Simulation summary

Cs5Fe3O6 (space group P212121)
functional: r2SCAN+U
energy of formation: -1.56 eV/atom

EuNaFr2F6 (space group Fm-3m)
functional: DFT-r2SCAN
energy of formation: -3.35 eV/atom